Simulation summary

Compound; Space group; Case; Method; Remark; E_surf [J m⁻²]
Pd2In; Pnma; (001) surface, 12.4 Å film; HSE06; doubtful: it includes the strain energy of another functional's geometry; 1.25
ThFr2I6; P-3m1, No. 164; (10-10) slab, 21.8 Å thick film; HSE06; -; 0.05
CuLaCa2; P4mm, No. 99; (110) slab, 7.6 Å thick film; PBEsol; -; 0.66
Co2RhNb2; P4/mbm, No. 127; (100) slab, 13.5 Å thick film; PBEsol; -; 2.97